crystal & symmetry & method & remark & total magnetic moment per atom [Bohr magnetons per atom] \\
\hline
Zn15Sn8RuO32 & C2/m & r2SCANh & the magnetic order is undecided & 0.0 \\
Hf₄Al₄Mg₃Y₄CaO₂₄ & No. 82 & DFT-r2SCAN & - & 0.0 \\
Mo2SiSe4S2 & P21/c & DFT-r2SCAN & - & 0.0 \\
CoCeGe₂ & No. 63 & DFT-r2SCAN & - & 0.0 \\
OsY₂I₂ & No. 166 & r2SCAN+rVV10 & - & 0.0 \\
AlNi₅Si & No. 123 & DFT-r2SCAN & the magnetic order is undecided & 0.0 \\
ZnLi₆Si₃Te₂Se₈ & No. 5 & r2SCAN+rVV10 & - & 0.0 \\
Ag (silver) & No. 164 & DFT (LDA) & - & 0.0 \\
Al₅Cu₂Mn₉ & No. 166 & DFT-r2SCAN & - & 0.6 \\
Hf₃Sc₂CN₄ & No. 63 & DFT-r2SCAN & - & 0.0 \\
Zn₄As₂Se & No. 122 & r2SCAN+rVV10 & - & 0.0 \\
Ba4Nb2O9 & P321 & MS2 & - & 0.0 \\
Y2FeGaO6 & P31m & DFT-r2SCAN & - & 0.0 \\
MgHfO₃ (magnesium hafnate) & No. 161 & DFT-HSE06 & - & 0.0 \\
K₆Si₂H₅S₄Cl & No. 79 & DFT-HSE06 & - & 0.0 \\
Sr₂BN₂Cl & No. 62 & DFT-r2SCAN & - & 0.0 \\
Ti₆Sc₆ON₁₀ & No. 12 & DFT-r2SCAN & - & 0.0 \\
FeHfP₆ & No. 12 & DFT-r2SCAN & - & 0.0 \\
TiLi₅N₃ & No. 44 & r2SCANh & - & 0.0 \\
PdHf₄Ge₄ & No. 62 & DFT-r2SCAN & - & 0.0 \\
Cs3BiSe4 & Pnma & r2SCAN+rVV10 & - & 0.0 \\
alpha-PtO2 & P-3m1 & DFT-r2SCAN & - & 0.0 \\
NiGe(OH)6 & P21 & r2SCAN+U & the magnetic order is undecided & 0.1 \\
NiSc & No. 62 & DFT-r2SCAN & - & 0.0 \\
TaW3Ir4Pt4 & C2/m & DFT-r2SCAN & - & 0.0 \\
Mg3Mn(BF4)8 & P2/m & r2SCAN+rVV10 & the magnetic order is undecided & 0.1 \\
MoSnO₄F₂ & No. 2 & HSEsol & - & 0.0 \\
In₃Pt₅ & No. 160 & DFT-r2SCAN & - & 0.0 \\
Cu6Al19Se32 & Cm & DFT-r2SCAN & the magnetic order is undecided & 0.0 \\
BaTiO3 & Cmcm & DFT-r2SCAN & - & 0.0 \\
Sr2MgO2Te & P4/mmm & r2SCAN+rVV10 & - & 0.0 \\
NaCsSe₂ & No. 194 & r2SCAN+rVV10 & - & 0.0 \\